Calculated properties

Crystal  Symmetry  System  Functional  Remark  Magnetic moment per atom [μB/atom]
copper cadmium tin oxide (CuCdSn₂O₄)  Amm2  -  r2SCAN  -  0.12
Fe2Co3Ni3  Pmmm  +4.5% biaxial strain in the (001) plane  PBEsol  -  1.48
MnI2  -  sheet, +2% uniaxial strain along a shortest lattice vector, other dimensions held  PBE  -  0.00
Bi₂PrO₄Cl  P4/mmm  -  HSE06  -  0.24
chromium nitride (CrN)  I4/mmm  under +2.25% shear between [110] and [001]  LDA  -  0.00
Mo4GaTe8  F-43m  -1% biaxial strain in the (001) plane  PBE  -  0.07
CoSO4  Cmcm  at 4.5 GPa  PBE  -  0.50
vanadium tin niobium telluride (VSn₂NbTe₈)  P2/m  -  PBE  -  0.16
Sr₂GeMnO₆  P3̄m1  -  PBEsol0  not the ground state  0.30
intermetallic NiCu  P3̄m1  -  PBE  -  0.21
cobalt zinc germanide (Co₄ZnGe₃)  R3  -  PBEsol  -  0.25
intermetallic Mn₅Ga₃Al₂  C2/m  alternating spin-up and spin-down (010) planes  PBEsol  -  0.00